Formula, Space group, Theory, Remark, Total magnetic moment per atom [μ_B/atom]
NdMnIr3B (neodymium manganese iridium boride), "P6/mmm, #191", DFT-r2SCAN, 4f moments left out, 0.00
SrNiO2 (strontium nickel oxide), "Cmcm, #63", r2SCAN+rVV10, -, 0.00